InGaSb2 in #25 by DFT (LDA) -> density of states N(E) averaged over approximately E_F ± 0.2 eV 0.377 states/eV per atom
CaTiPt2Sn in #119 by DFT (r2SCAN) -> density of states N(E) averaged over approximately E_F ± 0.2 eV 0.707 states/eV per atom
ZnPd2Cu in Fm-3m by r2SCAN+SOC -> density of states N(E) averaged over approximately E_F ± 0.2 eV 0.164 states/eV per atom, average band velocity magnitude at E_F 10.08 10⁵ m/s
Mg2Sc2Cu3Zn in P-4m2 by r2SCAN+SOC -> density of states N(E) averaged over approximately E_F ± 0.2 eV 0.584 states/eV per atom
TaW3 in #71, +2% biaxial strain in (001), no Poisson relaxation by mBEEF -> density of states N(E) averaged over approximately E_F ± 0.2 eV 0.367 states/eV per atom, average band velocity magnitude at E_F 7.900 10⁵ m/s, E(ε) − E(0) 24.92 meV atom⁻¹, average in-plane normal stress (+ tensile, − compressive) 12.38 GPa
BaCaIrGa in #160 by WC -> density of states N(E) averaged over approximately E_F ± 0.2 eV 0.813 states/eV per atom
In2NAs in #156, (10-10) in-plane biaxial strain of +3% by hybrid DFT (HSE06) -> density of states N(E) averaged over approximately E_F ± 0.2 eV 0.122 states/eV per atom
Sr2NiZnN in P4/mmm by rev-vdW-DF2 -> density of states N(E) averaged over approximately E_F ± 0.2 eV 0.709 states/eV per atom
HfCoNiSi2 in #119 by r2SCAN+SOC -> density of states N(E) averaged over approximately E_F ± 0.2 eV 0.379 states/eV per atom, maximum local spin moment 0.915 μB, largest orbital moment magnitude on any atom 0.042 μB
Ca2CuO3 (dicalcium cuprate) in #71 by SCAN -> density of states N(E) averaged over approximately E_F ± 0.2 eV 0.116 states/eV per atom
TiPtCuAl in #216 by DFT (LDA) -> density of states N(E) averaged over approximately E_F ± 0.2 eV 0.391 states/eV per atom, average band velocity magnitude at E_F 2.608 10⁵ m/s
ScZrTi2Bi2 in #107 by hybrid DFT (HSE06) -> density of states N(E) averaged over approximately E_F ± 0.2 eV 0.549 states/eV per atom, isotropic shear modulus μ (Hill approximation) 53.98 GPa, Hill Young's modulus E_H 137.8 GPa, c11 147.7 GPa, c12 78.06 GPa, c13 76.47 GPa
Ti4Al3 in P6/mmm, +4.5% shear strain between [1-100] and [0001] by HISS -> density of states N(E) averaged over approximately E_F ± 0.2 eV 0.365 states/eV per atom, E(ε) − E(0) 11.22 meV atom⁻¹, σ_shear 4.979 GPa
Hf3TiC2N2 in #25 by DFT (r2SCAN) -> density of states N(E) averaged over approximately E_F ± 0.2 eV 0.212 states/eV per atom
La3Sb2S in P-3m1 by DFT (r2SCAN) -> density of states N(E) averaged over approximately E_F ± 0.2 eV 0.362 states/eV per atom, orientationally averaged unscreened plasma frequency 2.857 eV, intraband plasma frequency ω_p (E ∥ ab) 3.118 eV, c-axis unscreened plasma energy 2.246 eV, mean ρ_0 × λ over crystal directions 32.40 10⁻¹⁶ Ω m², ρλ perpendicular to the c-axis 27.44 10⁻¹⁶ Ω m²
Hf2Sn in #139 by HISS -> density of states N(E) averaged over approximately E_F ± 0.2 eV 0.267 states/eV per atom, average band velocity magnitude at E_F 4.846 10⁵ m/s, isotropic shear modulus μ (Hill approximation) 63.39 GPa, Hill Young's modulus E_H 162.7 GPa, c11 172.0 GPa, c12 128.0 GPa